## polar o-phase (Pca21) HfO2 (011) film with 8 layers of metal ions and vacuum on both sides, polar axis along c, under +3% biaxial strain, 1 OH⁻ adsorbed on the positive surface and 1 H⁺ on the negative surface per 39 Å² cell
r2SCAN+rVV10 results
remark: the same calculation in HSE06 missed its lab check; sensitive to the arrangement of H; the k-mesh can miss a band edge
ionization energy from the bulk VBM at the positive polar surface: 7.59 eV
E_vac − E_VBM(bulk) at the negative polar surface: 5.78 eV